Within BLYP, the (10-10) surface of MnHfSb2 (P-3m1) (3.4 Å film) (remark: doubtful: it includes the strain energy of another functional's geometry) is found to have a specific surface energy of 0.63 J m-2.
Within r2SCAN meta-GGA, Ta4NbC5(0 0 1) surface (I4/m, no. 87) (4.4 Å thick film) is found to have a specific surface energy of 1.80 J m-2.
Within HISS, TiPd2 (C2/m, no. 12) is found to have an average DOS within approximately ±0.4 eV of the Fermi level of 0.362 states/eV per atom.
Within HSE06 hybrid DFT, a neutral Ga vacancy (site 1 of 2) in Ga5AlAs6 (P31m) (36-atom cell, from the pure elements) (remark: doubtful: it includes the strain energy of another functional's geometry) is found to have a formation energy E_f of 4.25 eV.
Within sX-LDA, the (010) surface of MgZn2S3 (Imm2) (5.8 Å film) is found to have a theoretical smallest direct gap of 3.514 eV.
perovskite InCrO3(1 0 0) surface (5.4 Å thick film) was studied in r2SCAN meta-GGA (remark: not the ground state), where its specific surface energy equals 1.69 J m-2.
A slab model of the (010) surface of K2NaGaAs2 (approximately 7 Å thick, with Rb on the outermost K sites) was studied in HSE06 hybrid DFT, where its VBM depth below vacuum equals 2.02 eV.
Within vdW-DF2, nitrogen replacing oxygen (site 1 of 3) in β-ytterbium disilicate (with 4.76% nitrogen) is found to have an average DOS within approximately ±0.4 eV of the Fermi level of 0.160 states/eV per atom.